First-principles data

Calculations on a C atom (in C5H7O2; bonded to O and 2 C; one of 2 alike) of reacted acetylacetone (enol) (split into C5H7O2 (on Hf) and H (on O)) on pristine (-111) facet of m-HfO2 (adsorbed at an areal density of 0.76/nm²) with r2SCAN ΔSCF on r2SCAN+rVV10 geometries (remark: its lab check passed, but had no case like this; other products may be lower; less sure, as electrons probably drifted into a level that the hole pulls down) yield a C 1s core ionization energy (relative to the vacuum level of the surface with no adsorbate, calibrated using one experimental peak) of 292.33 eV.
Calculations on the reaction Pt(CH3)3Cp(g) + SiH3CH3(g) → PtSi(s) + CpH(g) + 2 C2H4(g) + 3 H2(g) with RPBE//rev-vdW-DF2 (remark: this method missed its lab check, putting depositions too far uphill) yield an E_elec(products) − E_elec(reactants) of -0.35 eV, a reaction free energy at 200 °C with each gas at 1 bar of -3.05 eV, a reaction free energy at 300 °C with each gas at 1 bar of -3.52 eV and a reaction free energy at 400 °C with each gas at 1 bar of -3.99 eV.
Calculations on a 5-layer stack of BN in Ab Bc Ab Bc Ca stacking (bottom-up stacking notation, uppercase anions) with rev-vdW-DF2 with spin-orbit coupling (remark: not checked against measurements) yield a M-point conduction-band minimum (CBM) measured from the upper-surface vacuum level of -1.580 eV, a wavefunction weight on layer 1 from the bottom at the conduction band edge Ec of 0.00 %, a wavefunction weight on layer 2 from the bottom at the conduction band edge Ec of 7 %, a wavefunction weight on layer 3 from the bottom at the conduction band edge Ec of 20 %, a wavefunction weight on layer 4 from the bottom at the conduction band edge Ec of 37 % and a wavefunction weight on layer 5 from the bottom at the conduction band edge Ec of 36 %.
Calculations on the gas-phase formation of Nb(C2H5)Cl4 and Al(C2H5)2Cl from NbCl5 and Al(C2H5)3 via ligand exchange with PBE0-D3(BJ)//ωB97X-D3(BJ) (remark: not checked against measurements) yield a H(TS) − ΣH(isolated starting reactants) at 298 K for step 2 of 2 on the singlet path of -74.0 kJ/mol.